Computed values

SnInAuO$_4$ (Pmc2$_1$, #26)
functional: PBE+U
remark: doubtful
density of states within about 0.4 eV of the Fermi level: 0.069 states/eV per atom

Ru3IrO8 (Cmmm), +2% biaxial strain in the (010) plane, other dimensions held
functional: WC
density of states within about 0.4 eV of the Fermi level: 0.580 states/eV per atom

W$_3$TaS$_8$ (Cm, #8), (100) in-plane biaxial strain of +2%, no out-of-plane cell relaxation
functional: DFT (LDA)
remark: doubtful
density of states within about 0.4 eV of the Fermi level: 0.209 states/eV per atom

Nb$_8$C$_5$N (Cmmm, #65), ε$_{biax}$ = -1% in the (010) plane
functional: DFT (LDA)
density of states within about 0.4 eV of the Fermi level: 0.416 states/eV per atom
energy relative to the unstrained cell: 5.321 meV/atom
mean in-plane stress, positive in tension: -6.861 GPa

ordered Ta$_{0.25}$Nb$_{0.75}$Se$_2$ (P2/m, #10), ε$_{biax}$ = +1.5% in the (100) plane
functional: DFT-PBEsol
density of states within about 0.4 eV of the Fermi level: 0.644 states/eV per atom
energy relative to the unstrained cell: 4.106 meV/atom
mean in-plane stress, positive in tension: 2.139 GPa

NiCo$_3$Si$_8$ (C2/m, #12)
functional: WC
density of states within about 0.4 eV of the Fermi level: 0.266 states/eV per atom

Zr2Mo5CrN8 (P2/m), +3.6% biaxial strain in the (001) plane
functional: DFT-PBEsol
density of states within about 0.4 eV of the Fermi level: 0.486 states/eV per atom
spin polarisation near the Fermi level: -0.20 %
mean in-plane stress, positive in tension: 17.73 GPa

NbMo3Te8 (P-6m2)
functional: vdW-DF-cx
remark: doubtful
density of states within about 0.4 eV of the Fermi level: 0.280 states/eV per atom

NbZr$_4$HfN$_6$ (Cm, #8), ε$_{biax}$ = +3% in the (001) plane
functional: DFT (r2SCAN)
density of states within about 0.4 eV of the Fermi level: 0.360 states/eV per atom
energy relative to the unstrained cell: 33.73 meV/atom
mean in-plane stress, positive in tension: 14.86 GPa

Nb$_4$CN$_3$ (Pmm2, #25)
functional: DFT-PBEsol
density of states within about 0.4 eV of the Fermi level: 0.351 states/eV per atom
energy relative to the Fmm2 order: -0.764 meV/atom

Mn$_2$CdO$_3$ (C2/m, #12), FM state
functional: AM05
density of states within about 0.4 eV of the Fermi level: 0.217 states/eV per atom
spin polarisation near the Fermi level: 37.23 %
largest spin moment on one atom: 4.083 μB

Al$_8$Co$_4$Y (I4/mmm, #139)
functional: DFT (LDA)
remark: doubtful
density of states within about 0.4 eV of the Fermi level: 0.669 states/eV per atom